{"compound": "a single Al adatom at an A step (with a square microfacet), with Ti in every second site of its edge, of Al(111)", "method": "DFT-PBEsol", "remark": "probably depends on the cell's size; the added element's arrangement is assumed", "energy at the lower step edge relative to the terrace [eV]": -0.869}
{"compound": "single Ru adatom at a close-packed step on the Ni(100) surface", "method": "r²SCAN+rVV10", "remark": "the adatom is metastable, as it's lower once it enters or rearranges the surface", "energy at the lower step edge relative to the terrace [eV]": -0.377}
{"compound": "a single Ti adatom at an A step (with a square microfacet) of Pt(111)", "method": "DFT-PBEsol", "energy at the lower step edge relative to the terrace [eV]": -1.203}
{"compound": "single Ti atom adsorbed at an A-type, square-microfaceted step of Os(0001)", "method": "r²SCAN+rVV10", "energy at the lower step edge relative to the terrace [eV]": -1.276}
{"compound": "Ti/Ag(111) (single adatom, B step, triangular microfacet)", "method": "RPBE", "remark": "the adatom is metastable, as it's lower once it enters or rearranges the surface", "energy at the lower step edge relative to the terrace [eV]": -0.647}
{"compound": "Co/Ti(0001) (single adatom, B step, triangular microfacet)", "method": "r²SCAN+rVV10", "energy at the lower step edge relative to the terrace [eV]": -0.707}
{"compound": "single Mg adatom at a close-packed step on the Au(100) surface", "method": "DFT-PBEsol", "energy at the lower step edge relative to the terrace [eV]": -0.277}